First-principles data

Formula & Symmetry & System & Theory & Remark & Result & lab value \\
\hline
rock salt cadmium oxide & - & external pressure of 8 GPa & LDA & - & mean density of states in a window of roughly ±0.2 eV centred on EF 0.035 states/eV per atom & - \\
molybdenum & - & external pressure of 2 GPa & PBEsol & - & mean density of states in a window of roughly ±0.2 eV centred on EF 0.612 states/eV per atom; average vF 8.116 10⁵ m/s; melting temperature 2866 K & Mo (Im-3m) at ambient pressure: melting point 2890 K (marked uncertain) \\
NbCoCu & Imma & (001) in-plane biaxial strain of -0.8% & r²SCAN & - & mean density of states in a window of roughly ±0.2 eV centred on EF 0.956 states/eV per atom; near-EF spin polarization 8.13 %; max. atomic spin moment ms 1.409 Bohr magnetons & - \\
Cu2MnSnS4 & I-42m & on the lattice of Cu2MnSnSe4 & PBEsol & doubtful & mean density of states in a window of roughly ±0.2 eV centred on EF 0.118 states/eV per atom; near-EF spin polarization 21.31 % & - \\
ZrAl3-type Pd3Tl & I4/mmm & - & MS2 & doubtful & mean density of states in a window of roughly ±0.2 eV centred on EF 0.370 states/eV per atom & - \\
Zn3CTe & Pmmm & - & r²SCAN+D3(BJ) & - & mean density of states in a window of roughly ±0.2 eV centred on EF 0.199 states/eV per atom & - \\
Pt2ZnSn & F-43m & external pressure of 4 GPa & PBE & - & mean density of states in a window of roughly ±0.2 eV centred on EF 0.478 states/eV per atom; average vF 7.084 10⁵ m/s & - \\
ordered Ta0.6Nb0.4Ru & P4/mmm & (110) in-plane biaxial strain of -2% & PBEsol & - & mean density of states in a window of roughly ±0.2 eV centred on EF 1.007 states/eV per atom; mean in-plane stress σ∥ (positive = tensile) -6.431 GPa & - \\